First-principles data

With r2SCAN meta-GGA, we obtain for orthorhombic In2Ga2NP2As (space group Pmm2, no. 25) an average distance from Ga to the nearest atom of 2.258 Å. With r2SCAN meta-GGA, we obtain for monoclinic Zn2AlGaP2O2 (space group Pc, no. 7) an average distance from Ga to the nearest atom of 1.940 Å and an average distance from Al to the nearest atom of 1.802 Å. With r2SCAN meta-GGA, we obtain for trigonal RbGaBiH (space group P3m1, no. 156) (remark: doubtful) an average distance from Ga to the nearest atom of 1.633 Å.